We ran r2SCAN+rVV10 shifted to the HSE06 gap on C12H18N6O (space group C2/c) and found that its onset of direct absorption at 1 per μm is 4.00 eV, its theoretical onset above band gap is 0.05 eV, its onset of direct absorption at 10 per μm is 4.11 eV, its direct absorption at 589 nm is 0.00 per μm and its efficiency of an ideal solar cell 0.5 μm thick by direct absorption is 0.0 %.

We ran r2SCAN on CaLa4Y3S8 (space group R-3m) and found that its interband ε2 (3 eV) is 1.4 and its interband ε2 (5 eV) is 4.1.

We ran r2SCAN+rVV10 on C6H6Au2N4Sn (space group C2/c) and found that its electrons per atom (filled shells, C 2p) is 2.9, its band centre from the valence band top (filled shells, C 2p) is -4.17 eV, its electrons per atom (filled shells, N 2p) is 3.6, its band centre from the valence band top (filled shells, N 2p) is -4.10 eV, its electrons per atom (filled shells, H 1s) is 0.6 and its band centre from the valence band top (filled shells, H 1s) is -4.50 eV.

We ran r2SCAN+U shifted to the HSE06 gap on CsZn2UCl8 (space group R-3) and found that its onset of direct absorption at 1 per μm is 3.24 eV, its theoretical onset above band gap is 0.01 eV, its onset of direct absorption at 10 per μm is 6.20 eV, its direct absorption at 589 nm is 0.00 per μm and its efficiency of an ideal solar cell 0.5 μm thick by direct absorption is 2.6 %.

When ScRuRhGa (space group F-43m) is calculated with r2SCAN, the absorption of a small sphere in water (400 to 700 nm) is 14 μm²/μm³ and the absorption of a small sphere in water (700 to 1350 nm) is 7.4 μm²/μm³.

When Sc3Ru2Ga (space group P4/mmm) is calculated with r2SCAN, the electrons per atom (filled shells, Sc 3d) is 1.8, the band centre from the Fermi level (filled shells, Sc 3d) is -1.89 eV, the electrons per atom (filled shells, Ru 4d) is 7.5, the band centre from the Fermi level (filled shells, Ru 4d) is -1.91 eV, the electrons per atom (filled shells, Ga 4s) is 1.2 and the band centre from the Fermi level (filled shells, Ga 4s) is -6.39 eV.

When Ni5Zn (space group Pmmn) is calculated with r2SCAN, the volume is 10.8 Å³/atom.

We ran r2SCAN on Mg6AgGa2 (space group C2/m) and found that its field gradient Vzz (Ag) is 1.68 ×10²¹ V/m², its field gradient's asymmetry (Ag) is 0.03, its field gradient Vzz (Ga) is 1.24 ×10²¹ V/m², its field gradient's asymmetry (Ga) is 0.28, its quadrupole coupling size (Ga) is 5.13 MHz and its highest NQR line (Ga) is 2.60 MHz.